GGA-PBEsol gives ZrN (zirconium(III) nitride) in Fm-3m (shear plane (110), shear direction [1-10], constant isotropic confining pressure 8 GPa, all other stresses relaxed, stress and strain zeroed after pressurization) a shear stress (true) at 1.4% applied shear strain of 3.63 GPa, a shear stress (true) at 3.5% applied shear strain of 9.11 GPa, a shear stress (true) at 7% applied shear strain of 18.0 GPa and a shear stress (true) at 10.5% applied shear strain of 25.6 GPa. RPBE predicts that an ordered alloy with C on 1 of 8 Al sites in AlN (aluminium nitride) in P63mc (wz-Al7CN8, charge-neutral, SG Cm, shear loading on (10-10) along [-12-10], remaining stresses relaxed) (remark: the cell distorts with no load, and only one orientation of that was followed) has a shear stress (true) at 18.8% applied shear strain of 12.7 GPa, a shear stress (true) at 21% applied shear strain of 12.3 GPa and a shear stress (true) at 24.5% applied shear strain of 3.72 GPa. GGA-PBEsol gives Nb (columbium) in Im-3m (shear plane (110), shear direction [1-10], remaining stresses zero) (remark: past the first instability in r2SCAN) a shear stress (true) at 7% applied shear strain of 3.66 GPa, a shear stress (true) at 10.5% applied shear strain of 5.86 GPa, a shear stress (true) at 14% applied shear strain of 7.93 GPa, a shear stress (true) at 17.5% applied shear strain of 9.31 GPa, a shear stress (true) at 20% applied shear strain of 9.64 GPa and a shear stress (true) at 21% applied shear strain of 9.56 GPa. RPBE predicts that Hf (hafnium metal) in P63/mmc (shear plane (10-10), shear direction [-12-10], remaining stresses zero) has a shear stress (true) at 12.2% applied shear strain of 4.06 GPa and a shear stress (true) at 14% applied shear strain of 3.63 GPa. r²SCAN gives Co (cobalt metal) in Fm-3m (shear plane (111), shear direction [11-2], remaining stresses zero) a shear stress (true) at 1.4% applied shear strain of 1.00 GPa, a shear stress (true) at 3.5% applied shear strain of 2.33 GPa, a shear stress (true) at 7% applied shear strain of 3.91 GPa and a shear stress (true) at 8.8% applied shear strain of 4.42 GPa. GGA-PBEsol predicts that BeTe in F-43m (in shear on (111) along [-1-12], other stresses relaxed) has a shear stress (true) at 21% applied shear strain of 8.35 GPa, a shear stress (true) at 24.5% applied shear strain of 9.55 GPa, a shear stress (true) at 28% applied shear strain of 10.5 GPa, a shear stress (true) at 31.5% applied shear strain of 11.0 GPa, a shear stress (true) at 32.4% applied shear strain of 11.0 GPa and a shear stress (true) at 33.2% applied shear strain of 11.0 GPa. RPBE predicts that NbAl3 in I4/mmm (D022 structure, in shear on (110) along [1-10], other stresses relaxed) has a shear stress (true) at 1.4% applied shear strain of 1.03 GPa, a shear stress (true) at 3.5% applied shear strain of 2.57 GPa, a shear stress (true) at 7% applied shear strain of 5.08 GPa, a shear stress (true) at 10.5% applied shear strain of 7.39 GPa, a shear stress (true) at 14% applied shear strain of 9.29 GPa and a shear stress (true) at 17.5% applied shear strain of 10.6 GPa. RPBE gives CaO (burnt lime) in Fm-3m (shear plane (111), shear direction [11-2], remaining stresses zero) (remark: past the first instability in r2SCAN) a shear stress (true) at 42% applied shear strain of 16.1 GPa, a shear stress (true) at 45.5% applied shear strain of 15.9 GPa and a shear stress (true) at 49% applied shear strain of 15.5 GPa. r²SCAN predicts that NbSi2 (niobium disilicide) in P6222 (C40-type structure, fully relaxed shear deformation in the (11-20)[0001] system) (remark: past the first instability in r2SCAN) has a shear stress (true) at 21% applied shear strain of 24.0 GPa, a shear stress (true) at 21.9% applied shear strain of 23.9 GPa, a shear stress (true) at 22.8% applied shear strain of 9.80 GPa and a shear stress (true) at 24.5% applied shear strain of 7.80 GPa. r²SCAN gives AlAs (aluminium arsenide) in F-43m (shear plane (001), shear direction [100], remaining stresses zero) a shear stress (true) at 1.4% applied shear strain of 0.83 GPa, a shear stress (true) at 3.5% applied shear strain of 2.05 GPa, a shear stress (true) at 7% applied shear strain of 4.09 GPa, a shear stress (true) at 10.5% applied shear strain of 6.10 GPa, a shear stress (true) at 14% applied shear strain of 8.06 GPa and a shear stress (true) at 17.5% applied shear strain of 9.93 GPa. r²SCAN predicts that InAs (indium monoarsenide) in F-43m ((111)[11-2] shear superimposed on a constant hydrostatic tensile stress of 2 GPa, other stress components relaxed, stress and strain relative to the hydrostatic state) has a shear stress (true) at 1.4% applied shear strain of 0.31 GPa, a shear stress (true) at 3.5% applied shear strain of 0.75 GPa, a shear stress (true) at 7% applied shear strain of 1.41 GPa, a shear stress (true) at 10.5% applied shear strain of 1.99 GPa, a shear stress (true) at 14% applied shear strain of 2.48 GPa and a shear stress (true) at 17.5% applied shear strain of 2.90 GPa. r²SCAN predicts that ZnTe (zinc telluride) in F-43m (shear plane (111), shear direction [11-2], remaining stresses zero) has a shear stress (true) at 42% applied shear strain of 3.70 GPa, a shear stress (true) at 45.5% applied shear strain of 3.84 GPa, a shear stress (true) at 49% applied shear strain of 3.97 GPa, a shear stress (true) at 52.5% applied shear strain of 4.08 GPa, a shear stress (true) at 56% applied shear strain of 4.17 GPa and a shear stress (true) at 57.8% applied shear strain of 4.09 GPa. RPBE gives ZnO in P63mc (wurtzite structure, under a constant hydrostatic pressure of 4 GPa, in shear on (0001) along [1-100], other stresses relaxed, stress and strain counted from the hydrostatic state) a shear stress (true) at 36.8% applied shear strain of 7.28 GPa and a shear stress (true) at 38.5% applied shear strain of 6.43 GPa. GGA-PBEsol gives HfSi2 in Cmcm (C49 structure, axes c < a < b, in shear on (010) along [100], other stresses relaxed) a shear stress (true) at 19.4% applied shear strain of 15.8 GPa, a shear stress (true) at 20.2% applied shear strain of 15.8 GPa, a shear stress (true) at 21% applied shear strain of 15.6 GPa, a shear stress (true) at 21.4% applied shear strain of 15.4 GPa, a shear stress (true) at 21.9% applied shear strain of 15.1 GPa and a shear stress (true) at 22.8% applied shear strain of 13.9 GPa. GGA-PBEsol gives NaCl in Fm-3m (in shear on (110) along [1-10], other stresses relaxed) a shear stress (true) at 1.4% applied shear strain of 0.30 GPa, a shear stress (true) at 3.5% applied shear strain of 0.74 GPa, a shear stress (true) at 7% applied shear strain of 1.41 GPa, a shear stress (true) at 10.5% applied shear strain of 1.96 GPa and a shear stress (true) at 14% applied shear strain of 2.34 GPa. RPBE predicts that LiF (lithium fluoride) in Fm-3m (shear plane (111), shear direction [11-2], remaining stresses zero) (remark: past the first instability in r2SCAN) has a shear stress (true) at 42% applied shear strain of 6.43 GPa. r²SCAN predicts that RuO2 in P42/mnm (rutile-type structure, in shear on (110) along [001], other stresses relaxed) (remark: run without spin, though a magnetic state lies lower at the highest stress; past the peak, where the crystal may have given way; past the first instability in r2SCAN) has a shear stress (true) at 29.3% applied shear strain of 27.1 GPa. GGA-PBEsol gives NbN (niobium(III) nitride) in Fm-3m (shear plane (111), shear direction [-1-12], remaining stresses zero) (remark: in r2SCAN the structure is unstable, or nearly so, even before it's strained) a shear stress (true) at 1.4% applied shear strain of 2.03 GPa, a shear stress (true) at 3.5% applied shear strain of 5.46 GPa, a shear stress (true) at 7% applied shear strain of 11.5 GPa, a shear stress (true) at 10.5% applied shear strain of 16.7 GPa, a shear stress (true) at 14% applied shear strain of 20.3 GPa and a shear stress (true) at 17.5% applied shear strain of 22.2 GPa. GGA-PBEsol predicts that TiN (titanium(III) nitride) in Fm-3m (shear plane (111), shear direction [11-2], remaining stresses zero) (remark: past the first instability in r2SCAN) has a shear stress (true) at 38.5% applied shear strain of 52.3 GPa, a shear stress (true) at 42% applied shear strain of 53.2 GPa, a shear stress (true) at 45.5% applied shear strain of 53.4 GPa, a shear stress (true) at 49% applied shear strain of 52.9 GPa and a shear stress (true) at 52.5% applied shear strain of 51.7 GPa. GGA-PBEsol predicts that Ti2AlN in P63/mmc (MAX-phase structure, in shear on (10-10) along [-12-10], other stresses relaxed) has a shear stress (true) at 1.4% applied shear strain of 1.79 GPa, a shear stress (true) at 3.5% applied shear strain of 4.43 GPa, a shear stress (true) at 7% applied shear strain of 8.51 GPa, a shear stress (true) at 10.5% applied shear strain of 12.2 GPa, a shear stress (true) at 14% applied shear strain of 15.7 GPa and a shear stress (true) at 17.5% applied shear strain of 18.8 GPa. RPBE gives PtSi in Pnma (MnP-type structure, axes b < a < c, in shear on (101) along [010], other stresses relaxed) (remark: in r2SCAN the structure is unstable, or nearly so, even before it's strained) a shear stress (true) at 1.4% applied shear strain of 0.82 GPa, a shear stress (true) at 3.5% applied shear strain of 2.00 GPa, a shear stress (true) at 7% applied shear strain of 3.70 GPa, a shear stress (true) at 10.5% applied shear strain of 4.92 GPa, a shear stress (true) at 14% applied shear strain of 5.51 GPa and a shear stress (true) at 15.8% applied shear strain of 5.61 GPa. r²SCAN gives WC (tungsten monocarbide) in P-6m2 (structure type WC, shear plane (0001), shear direction [2-1-10], other σij = 0) (remark: past the first instability in r2SCAN) a shear stress (true) at 17.5% applied shear strain of 42.9 GPa, a shear stress (true) at 21% applied shear strain of 45.4 GPa, a shear stress (true) at 24.5% applied shear strain of 46.2 GPa, a shear stress (true) at 26.2% applied shear strain of 45.2 GPa and a shear stress (true) at 28% applied shear strain of 43.0 GPa. r²SCAN gives W (wolfram) in Pm-3n (A15-type structure, fully relaxed shear deformation in the (001)[010] system) a shear stress (true) at 1.4% applied shear strain of 1.51 GPa, a shear stress (true) at 3.5% applied shear strain of 3.77 GPa, a shear stress (true) at 7% applied shear strain of 7.48 GPa, a shear stress (true) at 10.5% applied shear strain of 11.3 GPa, a shear stress (true) at 14% applied shear strain of 15.1 GPa and a shear stress (true) at 17.5% applied shear strain of 18.5 GPa. RPBE predicts that an ordered alloy with Ti on 1 of 16 Ge sites in Ge in Fd-3m (neutral Ge15Ti cell of symmetry F-43m, in shear on (111) along [11-2], other stresses relaxed) has a shear stress (true) at 1.4% applied shear strain of 0.37 GPa, a shear stress (true) at 3.5% applied shear strain of 0.92 GPa, a shear stress (true) at 7% applied shear strain of 1.78 GPa, a shear stress (true) at 10.5% applied shear strain of 2.53 GPa, a shear stress (true) at 14% applied shear strain of 3.12 GPa and a shear stress (true) at 17.5% applied shear strain of 3.53 GPa.